DFT results

With MACE-MPA-0 (machine-learned potential), we obtain for HfSi3C4 (Amm2) a ΔEf of -0.01 eV atom⁻¹. Calculations on barium cadmium nitride (Ba2CdN2) (I4/mmm) (-0.5% uniaxial deformation along [110]) with r²SCAN yield a cell parameter a of 4.172 Å, a cell length c of 13.81 Å, a ρ of 5.735 g/cm³, a ⟨dNN⟩ of 2.281 Å, a shortest Ba nearest-neighbour distance of 2.616 Å and a longest Ba bond length in the first coordination shell of 2.616 Å. Calculations on beryllium cadmium telluride (Be4CdTe5) (P3m1) with PET-MAD-S 1.6 (machine-learned potential) (remark: without LO-TO splitting) yield a highest-frequency Γ mode without LO–TO splitting of 485 cm-1. With PET-OMat-S (machine-learned potential), we obtain for cadmium tin mercury selenide (Cd3SnHgSe5) (R3m) a lowest zone-center optical phonon frequency (negative if imaginary) of -47.77 cm-1. With LDA, we obtain for ZrTiSe3Te (Cm) a density of states within about 0.2 eV of the Fermi energy of 0.235 states/eV per atom. With HSE, we obtain for YTiNO2 (I212121) a calculated band gap of 2.51 eV. Calculations on V3Pt5 (Cmmm) with HSE (remark: doubtful: it includes the strain energy of another functional's geometry) yield a ΔEf of -0.56 eV atom⁻¹. With r2SCAN+D3(BJ), we obtain for 1T-HfTe2 (P-3m1) (-0.8% uniaxial strain along [11-20]) a cell parameter a of 3.963 Å, a cell length c of 6.769 Å, a ρ of 7.858 g/cm³, a ⟨dNN⟩ of 2.873 Å, a shortest Te nearest-neighbour distance of 2.873 Å and a longest Te bond length in the first coordination shell of 2.879 Å. Experiment gives unstrained HfTe2 (1T, P-3m1) a = 3.95, c = 6.69 Å. Calculations on PuZn2 intermetallic (Fd-3m) with WC yield a magnetic moment of 1.80 μB/atom. Calculations on C6H3Cl3 (C2/c) (P = 4 GPa) with HSE06+D3 yield an electron effective mass of 2.26 m_e. Calculations on Ga7P2As3Sb2 (Cm) (P = 2 GPa) with r²SCAN yield a cell parameter a of 28.74 Å, a b-axis length of 4.022 Å, a cell length c of 5.672 Å, a ρ of 5.263 g/cm³, a ⟨dNN⟩ of 2.420 Å and a shortest As nearest-neighbour distance of 2.430 Å. Calculations on Y4Pd2ZnGa intermetallic (R-3m) with r²SCAN yield a bulk elastic modulus of 81 GPa. With HSE06+D3, we obtain for magnesium cadmium iodide (Mg2CdI6) (C2/m) (P = 2 GPa) an electron effective mass of 0.55 m_e. With TPSSh, we obtain for Cd5MgS3Te3 (Cm) a calculated band gap of 1.48 eV. Calculations on zirconium tantalum aluminum carbide (Zr3TaAl2C2) (P-3m1) with PET-MAD-S 1.6 (machine-learned potential) yield a G_Hill of 98.76 GPa, an aggregate Young's modulus Y (VRH) of 237.5 GPa, a C11 of 267.7 GPa, a C12 of 60.00 GPa, a C13 of 76.28 GPa and a C33 of 238.0 GPa. Calculations on potassium manganese bromide (K2MnBr4) (I4/mmm) with r2SCAN+rVV10 (remark: not the ground state) yield a magnetic moment of 0.71 μB/atom.